Compound, Method, Remark, Segregation energy referenced to the identical defect in bulk MoSi2 (negative values favor segregation) [eV]
diffusion of the pair of substitutional S and a vacancy on Si sites along the (211) twin boundary in C11b MoSi2, r²SCAN, not checked against measurements, -1.46